Calculated properties

With DFT (r2SCAN), we obtain for an O atom (bonded to 3 Ga; to 3 Ga and 1 Zn without the defect; 2.77 Å from the defect) at an O vacancy with one H 3.9 Å away (charge +1; as H on metal; the missing O was bonded to 3 Ga; the metals nearest to the vacant site are Ga at 1.8 Å, Ga at 2.1 Å, Ga at 2.4 Å, Ga at 2.9 Å and Ga at 3.2 Å) in a-Ga-Zn-O (cation ratio Ga:Zn = 5:1) (remark: not checked against measurements; a learned potential made the glass; without the cell's charged background, about 0.2 eV higher per unit of positive charge; with the core hole its sign may differ) an O 1s BE shift (initial state only) vs. mean O BE of the defect-free film of 0.51 eV and a change in the atom's initial-state O 1s binding energy on introducing the defect of 0.43 eV.
With r2SCAN+rVV10, we obtain for a parallel bilayer of boron phosphide in Ab Bc stacking (stacking notation starts at the bottom, capitals mark anions) (remark: not checked against measurements) an out-of-plane potential difference (top minus bottom, in vacuum) of 135.6 mV, a V_top − V_bottom (mean electrostatic potential at each layer's atoms) of 131.9 mV and an areal density of electrons transferred from the bottom to the top layer of -4.47 ×10¹² cm⁻².
Calculations on a surface Ga atom (bonded to 3 N, and to P of the adsorbate; 0.1 Å below the adsorbate-free surface's top heavy atom) beside intact adsorbed PH3 on clean GaN(101̄0) (coverage = 1.01/nm2) with HSE06 ΔSCF on r2SCAN+rVV10 geometries (remark: its lab check passed, but had no case like this) yield a Ga 2p3/2 BE shift from the substrate signal of 0.44 eV.
With r2SCAN+rVV10, we obtain for a C atom (bonded to 3 H and N; C-N 1.47 Å; one of 3 alike) of intact adsorbed HfCp(NMe2)3 on Si(100)-(2×1) with the dangling bond of every dimer atom saturated by one F (coverage = 0.85/nm2) (remark: partly dissociated, with a bond stretched by over 18%; at best metastable, as a reacted form is lower) a min. C-H bond distance of 1.09 Å, a longest C-H bond distance of 1.10 Å and a z − z(top heavy atom of the adsorbate-free surface) of 0.2 Å.
With DFT (r2SCAN), we obtain for Hf segregated to the coincidence interface between Mo(110) and TiN(001) (1 solute per 0.84 nm², 12:10 surface unit cell match, twist angle 26.2°, TiN strain -1.9% and -4.1%) (remark: not checked against measurements; an idealized interface, with no sites tried inside the TiN) a lowest segregation energy, referenced to a substitutional site in bulk Mo (negative values favour segregation) of -0.55 eV.
Calculations on Sn_In defect near the interface between amorphous Al₂O₃ and the amorphous In₃GaZn₂O₈ beneath it (a-In₃GaZn₂O₈ side, 2.4 Å from interface 1, site with 5 O nearest neighbors) with TASK (remark: one site in one model; shallow levels aren't counted) yield a charge state stable throughout the band gap of amorphous In₃GaZn₂O₈ of 1 e.
With optB88-vdW//rev-vdW-DF2, we obtain for SiCl3N(C(CH3)(NCH(CH3)2))(CH(CH3)2) adsorbed on Ni/Si-terminated NiSi(010) (axes b < a < c) (remark: the same calculation in rev-vdW-DF2 missed its lab check; a lower, chelated state may have been missed) an adsorption energy (negative values indicate binding) of -1.42 eV and a formation energy with gas-phase CH₄, NH₃, SiH₄, HCl and H₂ molecules as reference of 2.11 eV.
With ωB97M-V//ωB97X-D3(BJ), we obtain for the gas-phase dissociative electron attachment e⁻ + MoCl(NCMe)2 → Mo(NCMe)2 + Cl⁻ (NCMe: acetonitrile) (remark: not checked against measurements) a thermodynamic threshold energy at 0 K of 1.03 eV.
Calculations on gaseous N2 (name: nitrogen) with G0W0@ωB97X-D3(BJ)//ωB97X-D3(BJ) yield a binding energy of occupied level 1, counted from the highest, with levels of like energy grouped of 15.8 eV, a binding energy of occupied level 2, counted from the highest, with levels of like energy grouped of 16.9 eV and a binding energy of occupied level 3, counted from the highest, with levels of like energy grouped of 19.1 eV.
With PBE0-D3(BJ)/SMD//B3LYP-D4, we obtain for the Si–H bond-breaking reaction of silicon with HF in aqueous media (cluster model: Si(SiH₃)₃–H) (no added explicit waters, c(etchant) = 1 mol dm⁻³, adduct-free direct pathway) (remark: this method missed its lab check) a maximum Gibbs energy rise from the reactants or any minimum to a later transition state at 25 °C of 174.8 kJ/mol and a per-bond log10 TST rate (rate in s⁻¹) for 1 M etchant at T = 25 °C of -17.8.
With ωB97X-D3(BJ), we obtain for the transition state of the gas-phase reaction Mo(MeCp)(CO)(NO) + C6H5OH → MoH(OC6H5)(MeCp)(CO)(NO) (singlet path; second reactant: a molecular model of a phenolic hydroxyl; surface modeled: an oxidised carbon mask, or a resist) a magnitude of the imaginary wavenumber of 1349 cm^-1, an additional inter-reactant C–H bond distance of 1.72 Å, a Mayer bond order for the additional inter-reactant C-H bond of 0.21 and a Hirshfeld charge of the first reactant fragment of 0.15 e.
With RPBE on r2SCAN geometries, we obtain for aluminum-site lanthanum (LaAl) in hexagonal Ti₂AlN (P6₃/mmc, No. 194) (remark: not checked against measurements) a solution energy of La relative to bulk La and bulk Al of 2.89 eV.
With DFT (r2SCAN), we obtain for N on O's site with added F near the interface of amorphous SiO₂ on amorphous InGaZnO₄ (model 2) (1.5 angstroms inside the InGaZnO₄ (amorphous) from interface 1) (remark: one site in one model; includes a wider rearrangement of the stack; an unsure charge correction; its depth differs with its charge; not checked against measurements) a fluorine binding energy (positive when bound, relative to the free atom) for E_F at the top of the valence band of amorphous InGaZnO₄ of 3.21 eV and a detachment energy of fluorine as a free atom when the Fermi level lies at midgap of amorphous InGaZnO₄ of 3.96 eV.
Calculations on H₃PO₄-assisted aqueous Si–N bond hydrolysis at SiF₂-NH in the cyclic silicon nitride cluster model SiF₂NH(SiH₂NH)₂ (3 extra explicit H2O, [etchant] = 1 M, associative alternative to the lowest pathway found) with LC-ωPBE-D3(BJ)/SMD//B3LYP-D4 (remark: this method missed its lab check; the vibrations don't confirm a saddle; ωB97M-V's Si-N barriers are far below those from measured etch rates) yield a maximum Gibbs energy rise from the reactants or any minimum to a later transition state at 25 °C of 80.2 kJ/mol.
Calculations on the etch step (*N)2SiF2 + HF(g) → (*N)SiF3 + *NH (HF breaking the Si-N back bond; once the site has reacted with 1 HF; the site also has a dative bond to *NH2) on β-phase Si₃N₄(0001) with mixed surface termination, 6.0 NH₂ plus 6.0 NH per nm² (simulation cell with a 1.50 nm² cross-section parallel to the surface) with transition-state theory on rev-vdW-DF2//r2SCAN+rVV10 (remark: r2SCAN+rVV10 missed its lab check on barriers; a higher saddle may lie on the way) yield a log10 of the gas-surface reaction rate per open site in s⁻¹ at 1 Torr and 250 °C, gas phase as the initial state of -0.6, a log10 of the gas-surface reaction rate per open site in s⁻¹ at 1 Torr and 600 °C, gas phase as the initial state of 0.6, a common logarithm of the elementary-step rate constant in s⁻¹ at 25 °C, referenced to the adsorbed state of -6.7, a common logarithm of the elementary-step rate constant in s⁻¹ at 250 °C, referenced to the adsorbed state of 1.5 and a common logarithm of the elementary-step rate constant in s⁻¹ at 600 °C, referenced to the adsorbed state of 6.0.
Calculations on an intermediate in the gas-phase formation of NbH₃Cl₂ and BH₂Cl from NbH₂Cl₃ and BH₃ via ligand exchange (S = 0, new bonds formed and old bonds not yet broken) with r2SCAN-D4//ωB97X-D3(BJ) (remark: not checked against measurements) yield an enthalpy at 298 K with respect to the infinitely separated reactants of -101.1 kJ/mol.